Simulation summary

## ordered Ti0.25Zr0.75Se0.25Te1.75 in Pm
rVV10 results
atomic volume: 29.9 Å³ per atom

## beta-GaSe
PBEsol+D3(BJ) results
calculated electronic band gap: 0.80 eV
lab value: band gap 2.09 eV (hexagonal)

## CuIrTi4 in P4/mmm
PET-OMat-S (machine-learned potential) results
min. optical phonon freq. at Γ (imag. as negative): 98.54 cm-1

## GaB3N4 in P-43m
hybrid DFT (HSE06) results
density: 4.630 g/cm³
average nearest-neighbor distance: 1.644 angstrom
unit cell dimension a: 3.842 angstrom
average bond length from Ga to its 4 closest atoms: 1.813 angstrom
average bond length from B to its 4 closest atoms: 1.620 angstrom

## Ga2CuPSe2 in I-4m2, on the lattice of CuIn2PSe2
hybrid DFT (HSE06) results
calculated electronic band gap: 0.58 eV

## Ta2Ca2O7 in Fd-3m, at 7.5 GPa
r2SCANh results
calculated electronic band gap: 3.59 eV

## Pd2Mo in Immm, on the lattice of TiPd2
DFT (r2SCAN) results
calculated electronic band gap: 0.00 eV

## NiZn3Sr2Si4N2 in C222
hybrid DFT (HSE06) results
N(E) within ~0.4 eV of E_F: 0.181 states/eV per atom
highest Γ-point phonon frequency of the simulation cell: 994.1 cm-1
E_mix (ref. SrNi2Si2N and SrZn2Si2N, both I4/mmm): -12.03 meV per atom

## Sr2TeI2 in P-3m1
r2SCAN+rVV10 results
atomic volume: 42.2 Å³ per atom

## CsBrF2 in R-3m
vdW-DF-cx results
remark: without LO-TO splitting
highest-frequency Γ mode without LO–TO splitting: 433 cm-1

## ZnPbSe2 in Cm
hybrid DFT (HSE06) results
mean distance between the lead site and the 4 closest atoms: 2.985 angstrom

## Sr2Mg2HfScAu4 in C222, on the lattice of Sr2Mg2HfScPt4
PET-OMat-S (machine-learned potential) results
remark: without LO-TO splitting
highest-frequency Γ mode without LO–TO splitting: 297 cm-1

## Zr2NbC2 in C2/c
HISS results
calculated electronic band gap: 0.00 eV

## white tin (Sn), +1.6% biaxial strain in the (100) plane
optB88-vdW results
min. optical phonon freq. at Γ (imag. as negative): 40.48 cm-1

## ZnSF in C2
DFT (r2SCAN) results
static dielectric constant: 5.2

## Pt2Ti in Immm
DFT-PBEsol results
ΔE_f: -0.90 eV atom⁻¹